HSE06 hybrid DFT gives a Cr_Ga center in gallium arsenide (charge -1, spin 2, about Cs symmetry, nucleus: As with 3 Ga at 2.41 to 2.43 Å and 1 Cr at 2.51 Å, 2.51 Å from the atom with the most spin) (remark: the isotropic part lacks core polarization; in a test radical the isotropic part was over 25% off the all-electron value) a smallest-magnitude principal value of the ⁷⁵As hyperfine tensor of -11.7 MHz, a ⁷⁵As principal hyperfine coupling constant of intermediate magnitude of -12.9 MHz and an arsenic-75 hyperfine tensor eigenvalue with the largest absolute value of -21.1 MHz.